Na<sub>4</sub>NiO<sub>6</sub>Te (P-1, no. 2) by r2SCAN+U => avg. on-site spring constant k of Na 76 N/m, avg. on-site spring constant k of Ni 189 N/m, avg. on-site spring constant k of Te 721 N/m, avg. on-site spring constant k of O 201 N/m
Ca2Pd3O8 (R-3m) by DFT-r2SCAN => avg. on-site spring constant k of Ca 149 N/m, avg. on-site spring constant k of Pd 586 N/m, avg. on-site spring constant k of O 220 N/m
V2B3 (Cmcm) by DFT-r2SCAN => avg. on-site spring constant k of V 293 N/m, avg. on-site spring constant k of B 296 N/m
HfBe5 (P6/mmm) by DFT-r2SCAN => avg. on-site spring constant k of Hf 212 N/m, avg. on-site spring constant k of Be 150 N/m
MnFe2F6 (P42/mnm) by r2SCAN+U => avg. on-site spring constant k of Mn 164 N/m, avg. on-site spring constant k of Fe 187 N/m, avg. on-site spring constant k of F 100 N/m
Sb<sub>4</sub>Sc<sub>5</sub>Te (I4/m, no. 87) by r2SCAN+rVV10 => avg. on-site spring constant k of Sc 94 N/m, avg. on-site spring constant k of Sb 126 N/m, avg. on-site spring constant k of Te 104 N/m
Ca<sub>2</sub>O<sub>6</sub>SbY (R-3, no. 148) by DFT-r2SCAN => avg. on-site spring constant k of Ca 118 N/m, avg. on-site spring constant k of Y 267 N/m, avg. on-site spring constant k of Sb 601 N/m, avg. on-site spring constant k of O 192 N/m
sodium chromate(VI) (Na<sub>2</sub>CrO<sub>4</sub>) (Cmcm, no. 63) by DFT-r2SCAN => avg. on-site spring constant k of Na 48 N/m, avg. on-site spring constant k of Cr 1027 N/m, avg. on-site spring constant k of O 268 N/m
usovite (Al<sub>2</sub>Ba<sub>2</sub>CaF<sub>14</sub>Mg) by DFT-r2SCAN => avg. on-site spring constant k of Ba 90 N/m, avg. on-site spring constant k of Ca 144 N/m, avg. on-site spring constant k of Mg 198 N/m, avg. on-site spring constant k of Al 410 N/m, avg. on-site spring constant k of F 131 N/m
Al<sub>6</sub>B<sub>5</sub>F<sub>3</sub>O<sub>15</sub> (P6<sub>3</sub>/m, no. 176) by DFT-r2SCAN => avg. on-site spring constant k of Al 348 N/m, avg. on-site spring constant k of B 657 N/m, avg. on-site spring constant k of O 404 N/m, avg. on-site spring constant k of F 205 N/m
α-zinc aluminum sulfide by DFT-r2SCAN => avg. on-site spring constant k of Zn 108 N/m, avg. on-site spring constant k of Al 147 N/m, avg. on-site spring constant k of S 161 N/m
pseudowollastonite-type BaGeO3 (C2/c) by DFT-r2SCAN => avg. on-site spring constant k of Ba 97 N/m, avg. on-site spring constant k of Ge 584 N/m, avg. on-site spring constant k of O 228 N/m
anhydrous sodium thiosulfate (Na<sub>2</sub>S<sub>2</sub>O<sub>3</sub>) (P2<sub>1</sub>/c, no. 14) by DFT-r2SCAN => avg. on-site spring constant k of Na 41 N/m, avg. on-site spring constant k of S 597 N/m, avg. on-site spring constant k of O 346 N/m
spinel magnesium cobaltite by r2SCAN+U => avg. on-site spring constant k of Mg 219 N/m, avg. on-site spring constant k of Co 515 N/m, avg. on-site spring constant k of O 288 N/m
C<sub>6</sub>Cs<sub>2</sub>KN<sub>6</sub>Rh (P2<sub>1</sub>/c, no. 14) by DFT-r2SCAN => avg. on-site spring constant k of Cs 21 N/m, avg. on-site spring constant k of K 41 N/m, avg. on-site spring constant k of Rh 563 N/m, avg. on-site spring constant k of C 733 N/m, avg. on-site spring constant k of N 620 N/m
AuCsPS<sub>2</sub>Se (C2/m, no. 12) by r2SCAN+rVV10 => avg. on-site spring constant k of Cs 33 N/m, avg. on-site spring constant k of Au 131 N/m, avg. on-site spring constant k of P 330 N/m, avg. on-site spring constant k of Se 115 N/m, avg. on-site spring constant k of S 169 N/m